Task: estimate the HSE06 on r²SCAN geometries result for an O atom (bonded to 1 Ga and 3 Zn; 3.48 Å from the defect) at interstitial H (charge +1; as a hydroxyl; nearest metals Ga at 2.3 Å, Zn at 2.4 Å, Zn at 2.5 Å, Ga at 2.6 Å and Zn at 3.2 Å) in a-InGaZnO4 cooled at a rate of 3 × 10¹² K/s (remark: such values missed their lab check; a learned potential made the glass; the sign means little, as η is near 1).
Answer: quadrupole coupling C_Q of ¹⁷O 1.53 MHz